r2SCAN gives a Ga atom (bonded to 4 O; 3.14 Å from the defect) at an O vacancy with one H 2.0 Å away (charge -1; as H on metal; the missing O was bonded to 3 Ga; the metals nearest to the vacant site are Ga at 1.2 Å, Ga at 1.5 Å, Ga at 2.9 Å, Ga at 3.3 Å and Ga at 3.5 Å) in amorphous gallium-zinc oxide (5:1 Ga:Zn) (remark: not checked against measurements; a learned potential made the glass; metals trap two of the electrons; includes a lasting rearrangement of the glass; without the cell's charged background, about 0.2 eV higher per unit of positive charge; with the core hole its sign may differ) a Ga 1s BE shift (initial state only) vs. mean Ga BE of the defect-free film of 0.61 eV and an initial-state chemical shift of the Ga 1s XPS binding energy from the same atom's defect-free value of 0.47 eV.
r2SCAN predicts that a Ga atom (bonded to 4 O; 3.66 Å from the defect) at an O vacancy holding one H (charge -1; as H on metal; the missing O was bonded to 1 In and 2 Ga; nearest metals Ga at 1.7 Å, Ga at 1.9 Å, In at 2.2 Å, In at 3.2 Å and Ga at 3.5 Å) in amorphous In-Ga oxide (In:Ga = 1:2) (remark: not checked against measurements; a learned potential made the glass; the structure isn't a minimum in HSE06; metals trap two of the electrons, and in HSE06 such forms are almost never as stable as charge +1; without the cell's charged background, about 0.2 eV higher per unit of positive charge; with the core hole its sign may differ) has a Ga 1s BE shift (initial state only) vs. mean Ga BE of the defect-free film of 0.36 eV and an initial-state chemical shift of the Ga 1s XPS binding energy from the same atom's defect-free value of 0.10 eV.
r2SCAN gives a Ga atom (bonded to 4 O; 1.89 Å from the defect) at an O vacancy (charge +2; the missing O was bonded to 3 Ga; nearest metals Ga at 1.8 Å, Ga at 1.9 Å, Ga at 3.3 Å, Ga at 3.5 Å and Ga at 3.6 Å) in amorphous indium-gallium oxide (1:5 In:Ga) (remark: not checked against measurements; a learned potential made the glass; includes a lasting rearrangement of the glass; without the cell's charged background, about 0.2 eV higher per unit of positive charge; with the core hole its sign may differ) a Ga 1s BE shift (initial state only) vs. mean Ga BE of the defect-free film of 0.72 eV and an initial-state chemical shift of the Ga 1s XPS binding energy from the same atom's defect-free value of 0.36 eV.
r2SCAN gives a Ga atom (bonded to 4 O; 3.03 Å from the defect) at interstitial H (charge +1; as a hydroxyl; nearest metals Ga at 2.4 Å, Zn at 2.5 Å, Ga at 2.6 Å, Ga at 3.0 Å and Ga at 3.1 Å) in amorphous gallium-zinc oxide (2:1 Ga:Zn) (remark: not checked against measurements; a learned potential made the glass; without the cell's charged background, about 0.2 eV higher per unit of positive charge; with the core hole its sign may differ) a Ga 1s BE shift (initial state only) vs. mean Ga BE of the defect-free film of 0.16 eV and an initial-state chemical shift of the Ga 1s XPS binding energy from the same atom's defect-free value of 0.26 eV.
r2SCAN gives a Ga atom (bonded to 5 O; 3.42 Å from the defect) at interstitial H (charge -1; as H on metal; nearest metals In at 1.8 Å, Ga at 2.5 Å, Zn at 2.7 Å, In at 3.0 Å and Ga at 3.1 Å) in amorphous In-Ga-Zn-O (In:Ga:Zn = 3:2:1) (remark: not checked against measurements; a learned potential made the glass; usually not the lowest form at this charge; without the cell's charged background, about 0.2 eV higher per unit of positive charge; with the core hole its sign may differ) a Ga 1s BE shift (initial state only) vs. mean Ga BE of the defect-free film of -0.20 eV and an initial-state chemical shift of the Ga 1s XPS binding energy from the same atom's defect-free value of -0.39 eV.